Calculated properties

compound	symmetry	functional	result
monoclinic Zn₄O(AsO₄)₂	P2₁/c, No. 14	r²SCAN	B_0 107 GPa
tetragonal Fe₆Co₂N	I4/mmm, No. 139	r²SCAN	saturation magnetization 2.35 T; spin polarisation P(E_F) 3 %
U2Cm3O10	Cm	r2SCAN+U shifted to the HSE06 gap	refractive index n along [010] at λ = 589 nm 2.55; n (E ∥ a, λ = 589 nm) 2.62; refractive index along c* at a wavelength of 589 nm 2.66
rhombohedral Li₂MgPt₂Si₂	R-3m, No. 166	r²SCAN	average Bader volume of Li 3.5 Å³; average Bader volume of Mg 5.2 Å³; average Bader volume of Pt 29.8 Å³; average Bader volume of Si 17.0 Å³
SrCa3F8	Pm-3m	r²SCAN	energy spacing of the two uppermost valence bands 0.00 eV
trigonal PbMnIrO₆	P-31c, No. 163	r2SCAN+U shifted to the HSE06 gap	n_∞ 3.22; ε_inf 10.4; real part of the complex refractive index at 589 nm 2.28; long-wavelength birefringence 0.079; birefringence Δn at 589 nm 1.390; photon energy at which the direct absorption coefficient reaches 1 μm⁻¹ 1.03 eV
orthorhombic Y₃IrIn	Fmmm, No. 69	r²SCAN	saturation magnetization 0.018 T; spin polarisation P(E_F) 14 %
monoclinic Tm₅Ir₂	C2/c, No. 15	r²SCAN	V/N 24.6 Å³/atom
monoclinic Co₂Rh₃Ir₄	C2/m, No. 12	r²SCAN	number of electrons in occupied 3d states per Co atom 7.6; occupied Co 3d band centre relative to E_F -2.95 eV; number of electrons in occupied 4d states per Rh atom 8.2; occupied Rh 4d band centre relative to E_F -3.23 eV; number of electrons in occupied 5d states per Ir atom 7.9; occupied Ir 5d band centre relative to E_F -3.78 eV
monoclinic Ce₃Y₂ThN₆	C2/m, No. 12	r²SCAN	density of states at the Fermi level with spin-orbit coupling 0.50 per eV per atom
YCuPb	P63mc	r²SCAN	nearest-neighbour Cu–Pb distance 2.74 angstrom; nearest-neighbour Y–Cu distance 2.93 angstrom
Cs4KZn3F12	Im-3m	r²SCAN	imaginary part of the interband dielectric function at 0.5 eV 1.0; imaginary part of the interband dielectric function at 0.75 eV 0.29; imaginary part of the interband dielectric function at 1 eV 0.48; imaginary part of the interband dielectric function at 1.25 eV 0.23; imaginary part of the interband dielectric function at 1.5 eV 0.07; imaginary part of the interband dielectric function at 2 eV 0.25
Ca2CrTiO6	P21/c	r2SCAN+U	EFG tensor eigenvalue V_zz for Ca -1.89 ×10²¹ V/m²; quadrupole asymmetry parameter for calcium 0.84; abs(C_Q) for Ca 1.86 MHz; highest NQR transition frequency for Ca 0.369 MHz; EFG tensor eigenvalue V_zz for Cr -7.84 ×10²¹ V/m²; quadrupole asymmetry parameter for chromium 0.08
orthorhombic ZrIrZn₂	Pmmn, No. 59	r²SCAN	imaginary part of the interband dielectric function at 0.5 eV 15; imaginary part of the interband dielectric function at 0.75 eV 12; imaginary part of the interband dielectric function at 1 eV 11; imaginary part of the interband dielectric function at 1.25 eV 13; imaginary part of the interband dielectric function at 1.5 eV 22; imaginary part of the interband dielectric function at 2 eV 24
monoclinic La₂Pt₆Sb	C2/m, No. 12	r²SCAN	nearest-neighbour Pt–Sb distance 2.63 angstrom; nearest-neighbour La–Pt distance 3.02 angstrom
orthorhombic USnTe₄	Cmc2₁, No. 36	r2SCAN+rVV10	number of electrons in occupied 5s states per Te atom 1.8; occupied Te 5s band centre relative to the VBM -10.89 eV; number of electrons in occupied 5p states per Te atom 4.2; occupied Te 5p band centre relative to the VBM -2.41 eV